Relaxed structures from a DFT study of the etch step (*Si)2(*SiH)Si• + SF6(g) → (*Si)2(*SiH)SiF + SF5(g) (the dangling bond taking F from SF6) on Si(100)-(2×1), with one H on each dimer atom

They can include metastable forms, forms that only their symmetry keeps from distorting, and reference structures, such as a clean host or a free molecule. Many lattices were held, and may come from another functional. Learned potentials proposed many of the starting structures, and made any amorphous part.

A slab (6 F, 23 H, 1 S and 56 Si atoms, net moment 1 μB), relaxed in r2SCAN+rVV10 with the first 32 atoms held:
86
Lattice="10.8715 0 0 0 10.8715 0 0 0 27.5" pbc="T T F"
H 0.806 0.806 6.005
H 6.239 0.804 6
H 1.912 1.912 6.005
H 7.35 1.914 6
H 3.524 3.524 6.005
H 8.957 3.522 6
H 4.63 4.63 6.005
H 10.068 4.632 6
H 0.804 6.239 6
H 6.242 6.242 6.005
H 7.348 7.348 6.005
H 1.914 7.35 6
H 3.522 8.957 6
H 8.959 8.959 6.005
H 4.632 10.068 6
H 10.066 10.066 6.005
Si 0 0 6.928
Si 5.436 0 6.928
Si 2.718 2.718 6.928
Si 8.154 2.718 6.928
Si 0 5.436 6.928
Si 5.436 5.436 6.928
Si 2.718 8.154 6.928
Si 8.154 8.154 6.928
Si 4.077 1.359 8.287
Si 9.513 1.359 8.287
Si 1.359 4.077 8.287
Si 6.795 4.077 8.287
Si 4.077 6.795 8.287
Si 9.513 6.795 8.287
Si 1.359 9.513 8.287
Si 6.795 9.513 8.287
Si 8.129 0.025 9.642
Si 5.457 2.697 9.645
Si 10.85 2.74 9.641
Si 8.178 5.412 9.64
Si 2.694 5.46 9.643
Si 0.023 8.131 9.642
Si 5.413 8.175 9.641
Si 2.742 10.848 9.64
Si 1.361 1.358 10.913
Si 4.074 4.08 10.919
Si 6.796 6.793 10.913
Si 9.512 9.514 10.913
Si 6.794 1.36 11.083
Si 9.513 4.076 11.078
Si 1.358 6.796 11.082
Si 4.077 9.512 11.078
Si 0.001 0 12.226
Si 2.719 2.718 12.232
Si 5.435 5.436 12.233
Si 8.152 8.154 12.224
Si 8.157 2.719 12.482
Si 10.866 5.439 12.479
Si 2.714 8.159 12.48
Si 5.435 10.869 12.48
Si 9.592 1.281 13.719
Si 4.001 1.431 13.72
Si 1.423 4 13.718
Si 6.722 4.155 13.721
Si 4.152 6.732 13.719
Si 9.431 6.875 13.718
Si 6.872 9.435 13.717
Si 1.28 9.593 13.721
Si 2.212 0.506 14.941
Si 0.507 2.207 14.943
Si 4.934 3.219 14.934
Si 3.24 4.915 14.879
Si 7.644 5.947 14.94
Si 5.942 7.652 14.942
Si 10.362 8.663 14.935
Si 8.66 10.365 14.935
H 2.593 0.126 16.333
H 0.131 2.587 16.336
H 5.307 2.845 16.329
H 8.025 5.571 16.333
H 5.563 8.033 16.334
H 10.732 8.286 16.329
H 8.28 10.743 16.327
F 2.159 7.23 17.858
F 1.662 9.296 18.522
F 0.257 7.623 18.949
S 1.781 7.897 19.234
F 3.305 8.171 19.519
F 1.9 6.498 19.945
F 1.405 8.564 20.609

A slab (6 F, 23 H, 1 S and 56 Si atoms, net moment 1 μB), relaxed in r2SCAN+rVV10 with the first 32 atoms held:
86
Lattice="10.8715 0 0 0 10.8715 0 0 0 27.5" pbc="T T F"
H 0.806 0.806 6.005
H 6.239 0.804 6
H 1.912 1.912 6.005
H 7.35 1.914 6
H 3.524 3.524 6.005
H 8.957 3.522 6
H 4.63 4.63 6.005
H 10.068 4.632 6
H 0.804 6.239 6
H 6.242 6.242 6.005
H 7.348 7.348 6.005
H 1.914 7.35 6
H 3.522 8.957 6
H 8.959 8.959 6.005
H 4.632 10.068 6
H 10.066 10.066 6.005
Si 0 0 6.928
Si 5.436 0 6.928
Si 2.718 2.718 6.928
Si 8.154 2.718 6.928
Si 0 5.436 6.928
Si 5.436 5.436 6.928
Si 2.718 8.154 6.928
Si 8.154 8.154 6.928
Si 4.077 1.359 8.287
Si 9.513 1.359 8.287
Si 1.359 4.077 8.287
Si 6.795 4.077 8.287
Si 4.077 6.795 8.287
Si 9.513 6.795 8.287
Si 1.359 9.513 8.287
Si 6.795 9.513 8.287
Si 8.132 0.022 9.641
Si 5.46 2.694 9.642
Si 10.85 2.741 9.641
Si 8.174 5.413 9.641
Si 2.695 5.459 9.642
Si 0.025 8.129 9.641
Si 5.412 8.176 9.641
Si 2.741 10.848 9.641
Si 1.361 1.359 10.913
Si 4.078 4.077 10.913
Si 6.79 6.792 10.916
Si 9.515 9.511 10.912
Si 6.796 1.357 11.08
Si 9.513 4.078 11.076
Si 1.361 6.796 11.083
Si 4.073 9.509 11.079
Si 2.726 2.715 12.228
Si 5.432 5.432 12.236
Si 8.156 8.15 12.222
Si 0.006 10.868 12.227
Si 8.161 2.717 12.475
Si 10.868 5.439 12.478
Si 2.716 8.155 12.488
Si 5.436 10.862 12.474
Si 9.593 1.28 13.713
Si 4.004 1.421 13.714
Si 1.424 3.994 13.713
Si 6.73 4.149 13.715
Si 4.154 6.727 13.734
Si 9.435 6.874 13.72
Si 6.873 9.43 13.709
Si 1.281 9.589 13.729
Si 2.215 0.505 14.944
Si 0.509 2.202 14.939
Si 4.955 3.197 14.924
Si 3.247 4.892 14.897
Si 7.651 5.939 14.94
Si 5.955 7.647 14.943
Si 10.355 8.668 14.94
Si 8.655 10.368 14.927
H 2.595 0.138 16.339
H 0.126 2.582 16.329
H 5.301 2.848 16.333
H 8.029 5.558 16.331
H 5.593 8.042 16.333
H 10.706 8.304 16.339
H 8.273 10.75 16.317
F 2.847 5.243 16.437
F 2.617 8.167 17.024
F 1.032 6.959 18.172
S 2.614 7.24 18.371
F 4.215 7.458 18.518
F 2.324 8.475 19.261
F 2.631 6.253 19.65

A slab (6 F, 23 H, 1 S and 56 Si atoms, net moment 1 μB), relaxed in r2SCAN+rVV10 with the first 32 atoms held:
86
Lattice="10.8715 0 0 0 10.8715 0 0 0 27.5" pbc="T T F"
H 0.806 0.806 6.005
H 6.239 0.804 6
H 1.912 1.912 6.005
H 7.35 1.914 6
H 3.524 3.524 6.005
H 8.957 3.522 6
H 4.63 4.63 6.005
H 10.068 4.632 6
H 0.804 6.239 6
H 6.242 6.242 6.005
H 7.348 7.348 6.005
H 1.914 7.35 6
H 3.522 8.957 6
H 8.959 8.959 6.005
H 4.632 10.068 6
H 10.066 10.066 6.005
Si 0 0 6.928
Si 5.436 0 6.928
Si 2.718 2.718 6.928
Si 8.154 2.718 6.928
Si 0 5.436 6.928
Si 5.436 5.436 6.928
Si 2.718 8.154 6.928
Si 8.154 8.154 6.928
Si 4.077 1.359 8.287
Si 9.513 1.359 8.287
Si 1.359 4.077 8.287
Si 6.795 4.077 8.287
Si 4.077 6.795 8.287
Si 9.513 6.795 8.287
Si 1.359 9.513 8.287
Si 6.795 9.513 8.287
Si 8.13 0.024 9.642
Si 5.456 2.697 9.644
Si 10.85 2.74 9.642
Si 8.178 5.411 9.64
Si 2.695 5.46 9.642
Si 0.024 8.13 9.641
Si 5.412 8.176 9.641
Si 2.742 10.848 9.641
Si 1.359 1.357 10.915
Si 4.074 4.08 10.919
Si 6.795 6.794 10.911
Si 9.514 9.513 10.911
Si 6.793 1.36 11.081
Si 9.513 4.075 11.078
Si 1.36 6.796 11.082
Si 4.075 9.511 11.079
Si 2.718 2.718 12.232
Si 5.436 5.436 12.233
Si 8.153 8.154 12.219
Si 0.002 10.868 12.228
Si 8.156 2.718 12.479
Si 10.868 5.439 12.478
Si 2.714 8.158 12.485
Si 5.433 10.869 12.477
Si 9.59 1.28 13.714
Si 3.999 1.43 13.719
Si 1.423 4.002 13.719
Si 6.723 4.153 13.719
Si 4.154 6.729 13.724
Si 9.432 6.874 13.713
Si 6.872 9.436 13.71
Si 1.279 9.59 13.729
Si 2.209 0.51 14.942
Si 0.502 2.208 14.936
Si 4.937 3.215 14.933
Si 3.243 4.908 14.88
Si 7.648 5.944 14.935
Si 5.952 7.651 14.935
Si 10.352 8.663 14.934
Si 8.655 10.367 14.93
H 2.591 0.145 16.338
H 0.12 2.582 16.329
H 5.308 2.838 16.328
H 8.027 5.571 16.329
H 5.597 8.04 16.33
H 10.702 8.28 16.332
H 8.276 10.744 16.324
F 2.699 8.049 16.694
F 3.777 6.715 18.117
F 1.552 6.755 18.098
S 2.682 7.837 18.258
F 3.813 8.921 18.413
F 1.589 8.961 18.397
F 2.666 7.628 19.817

A slab (6 F, 23 H, 1 S and 56 Si atoms, net moment 1 μB), relaxed in r2SCAN+rVV10 with the first 32 atoms held:
86
Lattice="10.8715 0 0 0 10.8715 0 0 0 27.5" pbc="T T F"
H 0.806 0.806 6.005
H 6.239 0.804 6
H 1.912 1.912 6.005
H 7.35 1.914 6
H 3.524 3.524 6.005
H 8.957 3.522 6
H 4.63 4.63 6.005
H 10.068 4.632 6
H 0.804 6.239 6
H 6.242 6.242 6.005
H 7.348 7.348 6.005
H 1.914 7.35 6
H 3.522 8.957 6
H 8.959 8.959 6.005
H 4.632 10.068 6
H 10.066 10.066 6.005
Si 0 0 6.928
Si 5.436 0 6.928
Si 2.718 2.718 6.928
Si 8.154 2.718 6.928
Si 0 5.436 6.928
Si 5.436 5.436 6.928
Si 2.718 8.154 6.928
Si 8.154 8.154 6.928
Si 4.077 1.359 8.287
Si 9.513 1.359 8.287
Si 1.359 4.077 8.287
Si 6.795 4.077 8.287
Si 4.077 6.795 8.287
Si 9.513 6.795 8.287
Si 1.359 9.513 8.287
Si 6.795 9.513 8.287
Si 8.13 0.024 9.641
Si 5.456 2.697 9.644
Si 10.85 2.74 9.642
Si 8.178 5.411 9.64
Si 2.695 5.46 9.642
Si 0.024 8.13 9.641
Si 5.412 8.176 9.641
Si 2.742 10.848 9.641
Si 1.359 1.357 10.915
Si 4.074 4.08 10.919
Si 6.795 6.794 10.911
Si 9.515 9.514 10.911
Si 6.793 1.36 11.081
Si 9.514 4.076 11.079
Si 1.361 6.796 11.082
Si 4.075 9.511 11.08
Si 2.718 2.719 12.232
Si 5.436 5.436 12.233
Si 8.154 8.155 12.218
Si 0.001 10.869 12.228
Si 8.155 2.719 12.479
Si 10.87 5.44 12.478
Si 2.715 8.157 12.486
Si 5.433 10.869 12.478
Si 9.589 1.281 13.715
Si 3.999 1.43 13.719
Si 1.423 4.002 13.72
Si 6.723 4.153 13.72
Si 4.154 6.728 13.725
Si 9.432 6.874 13.711
Si 6.872 9.436 13.709
Si 1.279 9.591 13.729
Si 2.207 0.512 14.942
Si 0.501 2.21 14.938
Si 4.935 3.217 14.933
Si 3.241 4.909 14.882
Si 7.65 5.944 14.934
Si 5.954 7.65 14.935
Si 10.351 8.663 14.932
Si 8.654 10.367 14.929
H 2.588 0.152 16.338
H 0.122 2.586 16.332
H 5.305 2.843 16.329
H 8.029 5.574 16.33
H 5.604 8.04 16.33
H 10.698 8.281 16.33
H 8.275 10.742 16.324
F 2.711 8.109 16.629
F 1.558 6.829 18.039
F 3.782 6.781 18.064
S 2.692 7.909 18.195
F 1.603 9.037 18.324
F 3.826 8.989 18.344
F 2.672 7.71 19.755

A slab (6 F, 23 H, 1 S and 56 Si atoms, net moment 1 μB), relaxed in r2SCAN+rVV10 with the first 32 atoms held:
86
Lattice="10.8715 0 0 0 10.8715 0 0 0 27.5" pbc="T T F"
H 0.806 0.806 6.005
H 6.239 0.804 6
H 1.912 1.912 6.005
H 7.35 1.914 6
H 3.524 3.524 6.005
H 8.957 3.522 6
H 4.63 4.63 6.005
H 10.068 4.632 6
H 0.804 6.239 6
H 6.242 6.242 6.005
H 7.348 7.348 6.005
H 1.914 7.35 6
H 3.522 8.957 6
H 8.959 8.959 6.005
H 4.632 10.068 6
H 10.066 10.066 6.005
Si 0 0 6.928
Si 5.436 0 6.928
Si 2.718 2.718 6.928
Si 8.154 2.718 6.928
Si 0 5.436 6.928
Si 5.436 5.436 6.928
Si 2.718 8.154 6.928
Si 8.154 8.154 6.928
Si 4.077 1.359 8.287
Si 9.513 1.359 8.287
Si 1.359 4.077 8.287
Si 6.795 4.077 8.287
Si 4.077 6.795 8.287
Si 9.513 6.795 8.287
Si 1.359 9.513 8.287
Si 6.795 9.513 8.287
Si 8.13 0.024 9.642
Si 5.456 2.697 9.644
Si 10.85 2.74 9.642
Si 8.177 5.411 9.64
Si 2.695 5.46 9.642
Si 0.024 8.13 9.641
Si 5.412 8.176 9.641
Si 2.742 10.847 9.641
Si 1.359 1.356 10.914
Si 4.074 4.08 10.919
Si 6.795 6.794 10.912
Si 9.514 9.513 10.911
Si 6.793 1.36 11.081
Si 9.513 4.076 11.079
Si 1.36 6.797 11.081
Si 4.075 9.511 11.08
Si 2.718 2.717 12.231
Si 5.435 5.436 12.234
Si 8.154 8.154 12.22
Si 0.001 10.869 12.229
Si 8.155 2.718 12.479
Si 10.869 5.44 12.477
Si 2.715 8.157 12.485
Si 5.432 10.869 12.478
Si 9.588 1.281 13.716
Si 3.998 1.43 13.72
Si 1.422 4.001 13.717
Si 6.722 4.153 13.72
Si 4.154 6.729 13.725
Si 9.433 6.873 13.713
Si 6.872 9.435 13.71
Si 1.279 9.591 13.729
Si 2.206 0.512 14.943
Si 0.501 2.211 14.939
Si 4.934 3.217 14.932
Si 3.24 4.909 14.877
Si 7.65 5.943 14.935
Si 5.954 7.65 14.938
Si 10.352 8.664 14.933
Si 8.654 10.367 14.93
H 2.585 0.149 16.34
H 0.125 2.59 16.333
H 5.302 2.844 16.329
H 8.029 5.57 16.33
H 5.602 8.038 16.333
H 10.703 8.285 16.33
H 8.273 10.742 16.324
F 2.747 8.131 16.704
F 1.54 6.685 17.889
F 3.762 6.649 18.024
S 2.652 7.746 18.232
F 1.543 8.843 18.438
F 3.764 8.808 18.567
F 2.554 7.359 19.753

A slab (6 F, 23 H, 1 S and 56 Si atoms, net moment 1 μB), relaxed in r2SCAN+rVV10 with the first 32 atoms held:
86
Lattice="10.8715 0 0 0 10.8715 0 0 0 27.5" pbc="T T F"
H 0.806 0.806 6.005
H 6.239 0.804 6
H 1.912 1.912 6.005
H 7.35 1.914 6
H 3.524 3.524 6.005
H 8.957 3.522 6
H 4.63 4.63 6.005
H 10.068 4.632 6
H 0.804 6.239 6
H 6.242 6.242 6.005
H 7.348 7.348 6.005
H 1.914 7.35 6
H 3.522 8.957 6
H 8.959 8.959 6.005
H 4.632 10.068 6
H 10.066 10.066 6.005
Si 0 0 6.928
Si 5.436 0 6.928
Si 2.718 2.718 6.928
Si 8.154 2.718 6.928
Si 0 5.436 6.928
Si 5.436 5.436 6.928
Si 2.718 8.154 6.928
Si 8.154 8.154 6.928
Si 4.077 1.359 8.287
Si 9.513 1.359 8.287
Si 1.359 4.077 8.287
Si 6.795 4.077 8.287
Si 4.077 6.795 8.287
Si 9.513 6.795 8.287
Si 1.359 9.513 8.287
Si 6.795 9.513 8.287
Si 8.13 0.024 9.642
Si 5.457 2.697 9.644
Si 10.85 2.74 9.642
Si 8.177 5.412 9.64
Si 2.694 5.46 9.642
Si 0.024 8.131 9.641
Si 5.412 8.176 9.641
Si 2.742 10.848 9.641
Si 1.359 1.357 10.914
Si 4.075 4.08 10.918
Si 6.795 6.794 10.912
Si 9.514 9.513 10.912
Si 6.794 1.36 11.082
Si 9.513 4.076 11.079
Si 1.36 6.797 11.082
Si 4.075 9.511 11.08
Si 2.719 2.718 12.229
Si 5.435 5.436 12.233
Si 8.153 8.155 12.221
Si 0.001 10.869 12.229
Si 8.156 2.719 12.48
Si 10.868 5.44 12.478
Si 2.714 8.158 12.485
Si 5.433 10.869 12.478
Si 9.589 1.282 13.716
Si 3.999 1.431 13.717
Si 1.423 4.002 13.715
Si 6.722 4.154 13.721
Si 4.153 6.731 13.724
Si 9.432 6.875 13.715
Si 6.872 9.436 13.712
Si 1.279 9.591 13.731
Si 2.209 0.514 14.94
Si 0.503 2.211 14.936
Si 4.934 3.217 14.931
Si 3.239 4.911 14.88
Si 7.647 5.945 14.937
Si 5.951 7.651 14.937
Si 10.353 8.664 14.936
Si 8.655 10.368 14.932
H 2.595 0.158 16.336
H 0.126 2.589 16.33
H 5.305 2.841 16.327
H 8.027 5.574 16.332
H 5.594 8.037 16.332
H 10.703 8.283 16.334
H 8.275 10.744 16.325
F 2.675 8.117 16.725
F 3.72 6.869 18.246
F 1.499 7.002 18.254
S 2.677 8.045 18.303
F 3.854 9.089 18.346
F 1.632 9.222 18.356
F 2.679 7.974 19.874
